When ScAmSe3 in Cmcm is calculated with r2SCAN, the electric field gradient (EFG) V$_{zz}$ at scandium nuclei is -1.48 ×10²¹ V/m², the scandium electric field gradient (EFG) asymmetry parameter is 0.31, the absolute value of the nuclear quadrupole coupling constant of scandium is 7.89 MHz and the highest ν$_{NQR}$(Sc) is 1.67 MHz.

When KFeNpN3 in P-1 is calculated with r2SCAN, the electric field gradient (EFG) V$_{zz}$ at potassium nuclei is -2.33 ×10²¹ V/m², the potassium electric field gradient (EFG) asymmetry parameter is 0.73, the absolute value of the nuclear quadrupole coupling constant of potassium is 3.39 MHz, the highest ν$_{NQR}$(K) is 1.84 MHz, the electric field gradient (EFG) V$_{zz}$ at iron nuclei is 8.56 ×10²¹ V/m² and the iron electric field gradient (EFG) asymmetry parameter is 0.86.

We ran r2SCAN on La$_{3}$FeAg in C2/m, no. 12 and found that its electric field gradient (EFG) V$_{zz}$ at iron nuclei is 6.18 ×10²¹ V/m², its iron electric field gradient (EFG) asymmetry parameter is 0.35, its electric field gradient (EFG) V$_{zz}$ at silver nuclei is -9.22 ×10²¹ V/m² and its silver electric field gradient (EFG) asymmetry parameter is 0.01.

When Ca2Cu4Zn3Al in P-4m2 is calculated with r2SCAN, the electric field gradient (EFG) V$_{zz}$ at calcium nuclei is 0.94 ×10²¹ V/m², the calcium electric field gradient (EFG) asymmetry parameter is 0.09, the absolute value of the nuclear quadrupole coupling constant of calcium is 0.923 MHz, the highest ν$_{NQR}$(Ca) is 0.198 MHz, the electric field gradient (EFG) V$_{zz}$ at aluminum nuclei is -1.33 ×10²¹ V/m² and the aluminum electric field gradient (EFG) asymmetry parameter is 0.00.

We ran r2SCAN on Y2CuTiS5 in Cmc21 and found that its electric field gradient (EFG) V$_{zz}$ at copper nuclei is 5.96 ×10²¹ V/m², its copper electric field gradient (EFG) asymmetry parameter is 0.27, its absolute value of the nuclear quadrupole coupling constant of copper is 31.7 MHz, its highest ν$_{NQR}$(Cu) is 16.0 MHz, its electric field gradient (EFG) V$_{zz}$ at titanium nuclei is 2.39 ×10²¹ V/m² and its titanium electric field gradient (EFG) asymmetry parameter is 0.45.

We ran r2SCAN on BaAgGaF$_{6}$ in P312, no. 149 and found that its electric field gradient (EFG) V$_{zz}$ at gallium nuclei is 0.09 ×10²¹ V/m², its gallium electric field gradient (EFG) asymmetry parameter is 0.00, its absolute value of the nuclear quadrupole coupling constant of gallium is 0.373 MHz, its highest ν$_{NQR}$(Ga) is 0.187 MHz, its electric field gradient (EFG) V$_{zz}$ at fluorine nuclei is 7.82 ×10²¹ V/m² and its fluorine electric field gradient (EFG) asymmetry parameter is 0.54.

We ran r2SCAN on Ti$_{3}$Pt$_{3}$Al$_{2}$ in P6$_{3}$/mcm, no. 193 and found that its electric field gradient (EFG) V$_{zz}$ at titanium nuclei is -1.57 ×10²¹ V/m², its titanium electric field gradient (EFG) asymmetry parameter is 0.13, its absolute value of the nuclear quadrupole coupling constant of titanium is 9.38 MHz, its highest ν$_{NQR}$(Ti) is 2.01 MHz, its electric field gradient (EFG) V$_{zz}$ at aluminum nuclei is -0.36 ×10²¹ V/m² and its aluminum electric field gradient (EFG) asymmetry parameter is 0.00.

We ran r2SCAN on Au2GaBi in R-3m and found that its electric field gradient (EFG) V$_{zz}$ at gallium nuclei is 9.59 ×10²¹ V/m², its gallium electric field gradient (EFG) asymmetry parameter is 0.00, its absolute value of the nuclear quadrupole coupling constant of gallium is 39.7 MHz, its highest ν$_{NQR}$(Ga) is 19.8 MHz, its electric field gradient (EFG) V$_{zz}$ at bismuth nuclei is 6.21 ×10²¹ V/m² and its bismuth electric field gradient (EFG) asymmetry parameter is 0.00.

We ran r2SCAN+U+rVV10 on PbV(OH)$_{2}$F$_{3}$ in P$\bar{1}$, no. 2 and found that its electric field gradient (EFG) V$_{zz}$ at lead nuclei is -13.3 ×10²¹ V/m², its lead electric field gradient (EFG) asymmetry parameter is 0.80, its electric field gradient (EFG) V$_{zz}$ at vanadium nuclei is -7.93 ×10²¹ V/m², its vanadium electric field gradient (EFG) asymmetry parameter is 0.08, its absolute value of the nuclear quadrupole coupling constant of vanadium is 9.97 MHz and its highest ν$_{NQR}$(V) is 2.13 MHz.

We ran r2SCAN+U on MnPdTeO$_{6}$ in P$\bar{3}$1c, no. 163 and found that its electric field gradient (EFG) V$_{zz}$ at manganese nuclei is -0.94 ×10²¹ V/m², its manganese electric field gradient (EFG) asymmetry parameter is 0.04, its absolute value of the nuclear quadrupole coupling constant of manganese is 7.51 MHz, its highest ν$_{NQR}$(Mn) is 2.25 MHz, its electric field gradient (EFG) V$_{zz}$ at tellurium nuclei is 5.44 ×10²¹ V/m² and its tellurium electric field gradient (EFG) asymmetry parameter is 0.02.

When Tl$_{2}$NpSnS$_{4}$ in P2/m, no. 10 is calculated with r2SCAN+rVV10, the electric field gradient (EFG) V$_{zz}$ at tin nuclei is 1.53 ×10²¹ V/m² and the tin electric field gradient (EFG) asymmetry parameter is 0.56.

We ran r2SCAN on Y$_{2}$CoRuSi$_{2}$ in P$\bar{4}$m2, no. 115 and found that its electric field gradient (EFG) V$_{zz}$ at ruthenium nuclei is 2.17 ×10²¹ V/m², its ruthenium electric field gradient (EFG) asymmetry parameter is 0.00, its absolute value of the nuclear quadrupole coupling constant of ruthenium is 24.2 MHz, its highest ν$_{NQR}$(Ru) is 7.26 MHz, its electric field gradient (EFG) V$_{zz}$ at silicon nuclei is -0.83 ×10²¹ V/m² and its silicon electric field gradient (EFG) asymmetry parameter is 0.53.

When NH$_{4}$(HF)$_{4}$F in I4$_{1}$/a, no. 88 is calculated with r2SCAN+rVV10, the electric field gradient (EFG) V$_{zz}$ at nitrogen nuclei is -0.115 ×10²¹ V/m², the nitrogen electric field gradient (EFG) asymmetry parameter is 0.00, the absolute value of the nuclear quadrupole coupling constant of nitrogen is 0.057 MHz and the highest ν$_{NQR}$(N) is 0.043 MHz.

We ran r2SCAN+rVV10 on RbHgInI$_{4}$ in C2/m, no. 12 and found that its electric field gradient (EFG) V$_{zz}$ at rubidium nuclei is -1.72 ×10²¹ V/m², its rubidium electric field gradient (EFG) asymmetry parameter is 0.49, its absolute value of the nuclear quadrupole coupling constant of rubidium is 5.54 MHz, its highest ν$_{NQR}$(Rb) is 2.88 MHz, its electric field gradient (EFG) V$_{zz}$ at indium nuclei is -1.59 ×10²¹ V/m² and its indium electric field gradient (EFG) asymmetry parameter is 0.57.

When BiRuO$_{4}$ in Pc, no. 7 is calculated with r2SCAN, the electric field gradient (EFG) V$_{zz}$ at bismuth nuclei is 31.8 ×10²¹ V/m², the bismuth electric field gradient (EFG) asymmetry parameter is 0.17, the absolute value of the nuclear quadrupole coupling constant of bismuth is 325 MHz, the highest ν$_{NQR}$(Bi) is 54.0 MHz, the electric field gradient (EFG) V$_{zz}$ at ruthenium nuclei is -11.6 ×10²¹ V/m² and the ruthenium electric field gradient (EFG) asymmetry parameter is 0.03.

When Y$_{3}$RhIn$_{3}$Sn$_{2}$ in P$\bar{6}$2m, no. 189 is calculated with r2SCAN, the electric field gradient (EFG) V$_{zz}$ at yttrium nuclei is 2.11 ×10²¹ V/m², the yttrium electric field gradient (EFG) asymmetry parameter is 0.51, the electric field gradient (EFG) V$_{zz}$ at rhodium nuclei is 3.57 ×10²¹ V/m², the rhodium electric field gradient (EFG) asymmetry parameter is 0.00, the electric field gradient (EFG) V$_{zz}$ at indium nuclei is -15.1 ×10²¹ V/m² and the indium electric field gradient (EFG) asymmetry parameter is 0.07.